DFT results

LuSiO (No. 166); r2SCAN; total magnetic moment per atom 0.00 μB per atom
rubidium germanium tribromide (No. 160); HSE06+D3; total magnetic moment per atom 0.00 μB per atom
Ba11Ca7B12N24 (C2/m); r2SCAN+rVV10; total magnetic moment per atom 0.00 μB per atom
Hf2GeN (No. 194); r2SCAN; total magnetic moment per atom 0.00 μB per atom